First-principles data

hexagonal CuTaS2 (P63mc) / r2SCAN / Drude plasma energy ħΩ_p: 0.41 eV / root mean square (RMS) electron velocity on the Fermi surface: 2.27 ×10⁵ m/s / ρ·λ: 684 ×10⁻¹⁶ Ω m² / minimum plasma frequency: 0.39 eV / largest principal plasma frequency: 0.46 eV / electrical resistivity times electron mean free path (ρ·λ) for transport along the best axis: 579 ×10⁻¹⁶ Ω m²
Zr2RhAu (P4/mmm) / r2SCAN / Drude plasma energy ħΩ_p: 4.51 eV / root mean square (RMS) electron velocity on the Fermi surface: 4.36 ×10⁵ m/s / ρ·λ: 11.3 ×10⁻¹⁶ Ω m² / minimum plasma frequency: 2.48 eV / largest principal plasma frequency: 5.24 eV / electrical resistivity times electron mean free path (ρ·λ) for transport along the best axis: 8.39 ×10⁻¹⁶ Ω m²
YAg5Al2 (Immm) / r2SCAN / Drude plasma energy ħΩ_p: 5.43 eV / root mean square (RMS) electron velocity on the Fermi surface: 7.45 ×10⁵ m/s / ρ·λ: 13.1 ×10⁻¹⁶ Ω m² / minimum plasma frequency: 4.84 eV / largest principal plasma frequency: 6.00 eV / electrical resistivity times electron mean free path (ρ·λ) for transport along the best axis: 11.2 ×10⁻¹⁶ Ω m²
rhombohedral AgMo6Se8 (R-3) / r2SCAN / Drude plasma energy ħΩ_p: 1.43 eV / root mean square (RMS) electron velocity on the Fermi surface: 1.48 ×10⁵ m/s / ρ·λ: 39.6 ×10⁻¹⁶ Ω m² / minimum plasma frequency: 1.37 eV / largest principal plasma frequency: 1.46 eV / electrical resistivity times electron mean free path (ρ·λ) for transport along the best axis: 38.3 ×10⁻¹⁶ Ω m²
trigonal ScZr2Ru3 (P-3m1) / r2SCAN / Drude plasma energy ħΩ_p: 5.07 eV / root mean square (RMS) electron velocity on the Fermi surface: 7.65 ×10⁵ m/s / ρ·λ: 15.2 ×10⁻¹⁶ Ω m² / minimum plasma frequency: 4.86 eV / largest principal plasma frequency: 5.17 eV / electrical resistivity times electron mean free path (ρ·λ) for transport along the best axis: 14.7 ×10⁻¹⁶ Ω m²
orthorhombic ScFe6Al6 (Immm) / r2SCAN / Drude plasma energy ħΩ_p: 3.36 eV / root mean square (RMS) electron velocity on the Fermi surface: 3.68 ×10⁵ m/s / ρ·λ: 17.9 ×10⁻¹⁶ Ω m² / minimum plasma frequency: 2.30 eV / largest principal plasma frequency: 4.71 eV / electrical resistivity times electron mean free path (ρ·λ) for transport along the best axis: 9.78 ×10⁻¹⁶ Ω m²
monoclinic SrCa3Rh (Pm) / r2SCAN / Drude plasma energy ħΩ_p: 2.24 eV / root mean square (RMS) electron velocity on the Fermi surface: 3.42 ×10⁵ m/s / ρ·λ: 37.4 ×10⁻¹⁶ Ω m² / minimum plasma frequency: 1.97 eV / largest principal plasma frequency: 2.50 eV / electrical resistivity times electron mean free path (ρ·λ) for transport along the best axis: 32.8 ×10⁻¹⁶ Ω m²
monoclinic Pd2Pt8Sb (C2/m) / r2SCAN / Drude plasma energy ħΩ_p: 3.25 eV / root mean square (RMS) electron velocity on the Fermi surface: 2.25 ×10⁵ m/s / ρ·λ: 12.3 ×10⁻¹⁶ Ω m² / minimum plasma frequency: 3.13 eV / largest principal plasma frequency: 3.31 eV / electrical resistivity times electron mean free path (ρ·λ) for transport along the best axis: 11.6 ×10⁻¹⁶ Ω m²